DFT results

compound; space group; theory; shear modulus [GPa]; Young's modulus [GPa]; experiment
Pt2AsTe3; No. 12; r²SCAN; 26; 66; -
Ga3BO6; No. 62; r²SCAN; 96; 251; -
η-AuSn4; No. 68; r²SCAN; 16; 45; AuSn4 (Aea2): Young's modulus 71 GPa (polycrystal, bulk cast sample, annealed, ultrasonic resonance)
Ca2P2O7; C2/c; r²SCAN+rVV10; 42; 108; -
Ac2Zn2O5; No. 62; r²SCAN+U; 51; 135; -
TaNbBC; No. 63; PBEsol; 176; 440; -
MgPdUO6; No. 149; r²SCAN; 56; 147; -
Ba4Sr4Bi3SbTe2; C2; r²SCAN+rVV10; 19; 47; -
Mn8Co15AuSn8; No. 216; r²SCAN; 85; 217; -
sodium orthoantimonate; No. 13; r²SCAN; 51; 126; -
FeCrO(PO4); No. 15; r²SCAN+U; 83; 212; -
Zr3In2C2Bi2; No. 166; r²SCAN; 17; 47; -
CaThGeTe; No. 123; r²SCAN+rVV10; 39; 97; -
NaBe2BO4; I-42m; r²SCAN; 104; 263; -
D019 Co3Pt; P63/mmc; r²SCAN; 97; 255; -
Ruddlesden-Popper barium orthostannate; -; r²SCAN; 56; 144; -
PrFeSi; P4/nmm; r²SCAN; 37; 95; -
WO3; R3c; r²SCAN; 28; 69; -
Ti2GaSnC; No. 160; r²SCAN; 82; 201; -
gallium selenide; No. 12; r²SCAN+rVV10; 17; 43; -
GdCu31O48; No. 146; r²SCAN+U; 89; 232; -
La2Fe14B; P42/mnm; r²SCAN; 60; 155; -
Sc2ZrO4; Cmcm; r²SCAN; 91; 238; -
Ba2P; R-3m; r²SCAN+rVV10; 7; 17; -
HgIn3Ge3SbO14; R-3m; r²SCAN; 88; 232; -
Ta3Au2C2; No. 164; r²SCAN; 66; 179; -
PdV2F12; P-1; r²SCAN+U+rVV10; 15; 38; -
Cu6Al19Se32; No. 111; r²SCAN; 26; 66; -
Ti4Ta2Sn3C4; No. 187; r²SCAN; 103; 253; -
La23TcO25(O2)11F; No. 6; r²SCAN; 49; 130; -
Mo5As4; No. 87; r²SCAN; 90; 229; -
Zr5Pd6Sn9; P2221; r²SCAN; 52; 135; -